DFT results

Calculations on LaYIr$_2$Zn [Pmmm, no. 47] (1 + 1 superlattice) with SevenNet-0 (machine-learned potential) yield a shear modulus (Hill average) of 20.55 GPa, a Young's modulus (Hill average) of 57.88 GPa, a Poisson's ratio (Hill average) of 0.409, a longitudinal speed of sound in a polycrystal of 3.562 km/s, a transverse speed of sound in a polycrystal of 1.401 km/s and an elastic Debye temperature of 170.0 K.
Calculations on Ti$_2$Pd$_3$Pt$_3$ [R$\bar{3}$m, no. 166] (1 + 1 superlattice) with PET-OMAD-S (machine-learned potential) yield a shear modulus (Hill average) of 108.6 GPa, a Young's modulus (Hill average) of 278.2 GPa, a Poisson's ratio (Hill average) of 0.281, a longitudinal speed of sound in a polycrystal of 5.009 km/s, a transverse speed of sound in a polycrystal of 2.765 km/s and an elastic Debye temperature of 375.2 K.
With MACE-MPA-0 (machine-learned potential), we obtain for La$_2$FeIrPd$_2$Sb$_4$ [P4mm, no. 99] (1 + 1 superlattice) a shear modulus (Hill average) of 23.47 GPa, a Young's modulus (Hill average) of 65.25 GPa, a highest zone-centre vibration of the computed cell of 230.2 cm⁻¹, a Poisson's ratio (Hill average) of 0.390, a longitudinal speed of sound in a polycrystal of 3.757 km/s and a transverse speed of sound in a polycrystal of 1.594 km/s.
With SevenNet-0 (machine-learned potential), we obtain for ZrTiGaC [Pm] (1 + 1 superlattice) a shear modulus (Hill average) of 50.16 GPa, a Young's modulus (Hill average) of 132.7 GPa, a Poisson's ratio (Hill average) of 0.322, a longitudinal speed of sound in a polycrystal of 5.689 km/s, a transverse speed of sound in a polycrystal of 2.913 km/s and an elastic Debye temperature of 389.5 K.
With PET-OMAD-S (machine-learned potential), we obtain for CdTi$_2$Si [R$\bar{3}$m, no. 166] a shear modulus (Hill average) of 19.42 GPa, a Young's modulus (Hill average) of 53.94 GPa, an elastic constant C11 of 103.7 GPa, an elastic constant C12 of 53.50 GPa, an elastic constant C13 of 77.33 GPa and an elastic constant C33 of 121.3 GPa.
With MACE-MPA-0 (machine-learned potential), we obtain for Ag$_2$ScAlO$_4$ [P2/m, no. 10] (1 + 1 superlattice) a shear modulus (Hill average) of 58.51 GPa, a Young's modulus (Hill average) of 154.3 GPa, a Poisson's ratio (Hill average) of 0.318, a longitudinal speed of sound in a polycrystal of 6.218 km/s, a transverse speed of sound in a polycrystal of 3.210 km/s and an elastic Debye temperature of 456.8 K.
Calculations on BaSrCa$_4$SeTe$_5$ [C2/m, no. 12] (2 + 2 superlattice) with PET-OMAD-S+D3(BJ) (machine-learned potential) yield a shear modulus (Hill average) of 25.14 GPa, a Young's modulus (Hill average) of 62.87 GPa, a Poisson's ratio (Hill average) of 0.250, a longitudinal speed of sound in a polycrystal of 3.923 km/s, a transverse speed of sound in a polycrystal of 2.264 km/s and an elastic Debye temperature of 238.0 K.
Calculations on BaLi$_2$O$_2$ [I4$_1$/amd, no. 141] with MACE-MPA-0 (machine-learned potential) yield a shear modulus (Hill average) of 26.22 GPa, a Young's modulus (Hill average) of 68.02 GPa, an elastic constant C11 of 89.58 GPa, an elastic constant C12 of 17.62 GPa, an elastic constant C13 of 46.70 GPa and an elastic constant C33 of 125.9 GPa.